Computed values

At the HSE06//r2SCAN+rVV10 level, hydroxylated α-phase Al₂O₃(0001) with 15.3 bridging OH per nm², after replacing 10.2 OH per nm² with F (A = 1.37 nm² per surface cell) shows a vacuum-level shift ΔE_vac from the unmodified surface, with the slab-interior potential as reference of 2.66 eV.
According to ωB97M-V/SMD//B3LYP-D4 with 12 explicit outer waters and a learned potential's vibrations, the aqueous conversion of [Cu(C2H8N2)(H2O)3]²⁺ (square pyramidal, doublet, ligand bound by 2 amine N) to [Cu(C2H8N2)(H2O)4]²⁺ (octahedral, doublet, ligand bound by 2 amine N) (balanced by liquid water; ligand, in any protonation state: ethylenediamine) (remark: not checked against measurements; unsure by about 10 kJ/mol) has a change in standard Gibbs free energy at 25 °C of 6.0 kJ mol⁻¹.
At the rev-vdW-DF2//r2SCAN+rVV10 level, the etch step (*O)2Si(OH)2 + HF(g) → (*O)2SiF(OH) + H2O(g) (HF replacing OH, with a neighbouring group of the surface as the proton's relay) on hydroxylated α-quartz SiO₂(0001) surface with a geminal silanol density of 9.7 OH/nm² (A = 1.44 nm² per surface cell) (remark: r2SCAN+rVV10 missed its lab check on barriers; a lower path may exist) shows an activation barrier relative to the adsorbed state of 1.25 eV, an E_TS − E_separated reactants of 0.71 eV and an E_TS − E_products(ads) of 1.07 eV.
At the r²SCAN level, H at the coincidence interface of Rh(111) with Ti(0001) (one solute atom per 1.00 nm², matched at 16:13 surface cells, rotated by 13.9°, Ti strained by 1.6% and 1.6%) (remark: this method missed its lab check; an idealized interface, with no sites tried inside the Ti; the conductor would break within itself first) shows a change in Griffith work of interfacial separation per solute atom (Rice-Wang, negative if embrittling), solute on the titanium fracture surface of -0.42 eV and a Δ(2γ_int), solute on the Ti fracture surface of -0.07 J m-2.
At the a collision-limit estimate on CCSD(T)//PBE0-D3(BJ) level, the gas-phase reaction TeMe(NHMe) → TeMe + NHMe (remark: not checked against measurements; spin-orbit coupling is treated only roughly) shows a log10 of the upper limit to the high-pressure-limit rate constant (s⁻¹) at 200 °C of -3.3, a log10 of the upper limit to the high-pressure-limit rate constant (s⁻¹) at 300 °C of 0.4 and a log10 of the upper limit to the high-pressure-limit rate constant (s⁻¹) at 400 °C of 3.0.
At the LDA level, anatase TiO2 with 1 Ga for Ti and 1 Cl for O in 8 formula units (lowest arrangement found, stress-free, space group P1, the ideal anatase cell's axes a ≤ b) (remark: the same calculation in r2SCAN+rVV10 missed its lab check) shows a soft TO mode frequency for E ∥ a of 306 cm⁻¹, a b-axis soft-mode frequency of 309 cm⁻¹, a soft-mode wavenumber along c of 414 cm⁻¹, a relative weight of the soft mode in the phonon part of the permittivity (E ∥ a) of 0.15, a Δε_soft/ε_ion along b of 0.33 and a proportion of the ionic dielectric response along c arising from the soft phonon of 0.22.
According to rev-vdW-DF2, CHC(C)NH₂* → CC(C)NH₂* + H* on Co(0001) (remark: this method missed its lab check) has an activation energy (E_a) relative to the adsorbed reactant state of 0.64 eV.
At the r2SCAN ΔSCF level, a W-on-Zr substitution in m-zirconium oxide (charge +2, atom: O with 1 W at 1.87 Å and 2 Zr at 2.23 to 2.29 Å, 1.9 Å from the defect) (remark: such values missed their lab check) shows an O 1s binding energy shift with respect to the corresponding site in the pristine bulk of 1.31 eV, a ΔE_B(O 1s) relative to the perfect-crystal O site average of 1.09 eV, an O 1s initial-state CLS vs. the equivalent site in defect-free bulk of 1.60 eV and a final-state term of the O 1s CLS (referenced to the equivalent site in the defect-free bulk) of -0.29 eV.
At the rev-vdW-DF2 level, CHNH adsorbed on Al-terminated γ-TiAl(110) (remark: this method missed its lab check) shows a reaction energy to form it from the gases CH₄, NH₃ and H₂ of 0.92 eV.
According to rev-vdW-DF2, interstitial N in the Cu(111) subsurface (2.0 N/nm², most stable site at a depth of 2.15–4.3 Å) has a maximum host-atom displacement of 0.17 Å and a deformation energy E_def of the host lattice of 0.46 eV.
According to HSE06, the Zn–Zn complex (Zn_{Ga}–Zn_{Ga}) in IGZO [No. 10] (Ga and Zn ordered in rows, charge -1, spin 1/2, about Cs symmetry, nucleus: Zn with 4 O at 1.96 to 2.04 Å, part of the defect, 2.04 Å from the atom with the most spin, mean of 2 alike) has a quadrupole coupling constant of ⁶⁷Zn of 13.5 MHz, an EFG asymmetry parameter η of 0.52, a site spin magnetisation (Voronoi-cell integration) of -0.003 electrons, a local s-channel spin population (PAW-sphere projection) of -0.003 electrons, a site-projected net spin of p character (PAW sphere) of -0.005 electrons and an integrated d spin density inside the atomic PAW sphere of 0.005 electrons.
At the LAK level, Al-substituted Hf site in an a-HfO₂ layer stack contacted by Ti₃AlC(001) electrodes (within the amorphous HfO₂ layer, d = 9.1 Å from the electrode's outermost plane, interface 2, 7 O neighbours, 7.2×10¹³ cm^-2) (remark: one site in one model; far spins add noise; not checked against measurements) shows an E^f with the electron chemical potential at the electrode Fermi level, referred to elemental fcc Al and hcp Hf of 0.49 eV.